We ran DFT-r2SCAN on cubic BeO [Pm-3n, No. 223] and found that its size of the O NMR quadrupolar coupling C<sub>Q</sub> is 1.23 MHz and its O NQR frequency ν<sub>NQR</sub> (highest line) is 0.368 MHz.
We ran r2SCAN+U on monoclinic Ca<sub>2</sub>TaMoO<sub>6</sub> [P2<sub>1</sub>/m, No. 11] and found that its size of the Mo NMR quadrupolar coupling C<sub>Q</sub> is 5.34 MHz and its Mo NQR frequency ν<sub>NQR</sub> (highest line) is 1.60 MHz.